DFT results

According to r²SCAN, AgCa8Ga2 (C2/m) has a mean atomic volume of 31.2 Å³ per atom.

According to r²SCAN, NbRu5Zr4 (P4/mmm) has a Zr 4d PDOS at E_F (states/eV/Zr atom) of 0.23, a Nb 4d PDOS at E_F (states/eV/Nb atom) of 0.80 and a Ru 4d PDOS at E_F (states/eV/Ru atom) of 0.40.